Crystal & Space group & System & Functional & Remark & Result \\
\hline
MgTiTa & P4/nmm & - & HSE06 hybrid DFT & - & near-Fermi-level density of states (DOS, window half-width ≈ 0.2 eV) 0.590 states/eV per atom \\
Mn4Rh8AlSi3 & Pm-3m & - & DFT (PBEsol) & - & mixing energy relative to MnRh2Al and MnRh2Si in the Fm-3m structure -20.82 meV atom⁻¹ \\
Ti4Pt4GeSi3 & R3m & neutral platinum-on-titanium antisite defect (site 1 of 4), 36-atom cell, chemical potentials of the pure elements & BEEF-vdW & doubtful: it includes the strain energy of another functional's geometry & defect formation enthalpy ΔHf 3.7 eV \\
CdHg2ZnS4 (11-20) & P3m1 & film 10.1 angstroms in thickness & DFT (PBEsol) & - & surface energy per unit area 0.3 J/m² \\
Ga3AlN2P2 & Amm2 & Zn substituting for Ga (site 1 of 2), 1 in 18 & HSE06 hybrid DFT & - & substitution energy 1.1 eV \\
KRbSn2SO2 & C2/m & - & HSE06 hybrid DFT & - & calculated bandgap energy 1.2 eV \\
V6GaPd & Pm-3 & - & PBEsol+DMFT & - & calculated bandgap energy 0.0 eV \\
ordered CaS0.8Se0.2 (010) & C2/m & film 4.0 angstroms in thickness & HSE06 hybrid DFT & - & calculated min. direct gap 3.603 eV \\
Sc2RhPd (110) & P4/mmm & film 11.3 angstroms in thickness & DFT (PBEsol) & - & near-Fermi-level density of states (DOS, window half-width ≈ 0.2 eV) 0.630 states/eV per atom \\
ScInSe2 (11-20) & R3m & film 9.6 angstroms in thickness & HSE06 hybrid DFT & - & calculated bandgap energy 1.4 eV \\
Mn2Co (001) & I41/amd & film 5.2 angstroms in thickness & DFT (PBEsol) & not the ground state; doubtful: the cells may be in different spin or electronic states, so their differences needn't come from the stated change & work function Φ 4.7 eV \\
AuAlClBr3 & - & selenium substituting for bromine (site 2 of 3) in a sheet, 1/18 substitution & r2SCAN meta-GGA & doubtful & electron affinity 5.9 eV \\